Computed values

Within HSEsol, AlNb2MoW2 [C2/m] is found to have a computed bandgap of 0.00 eV.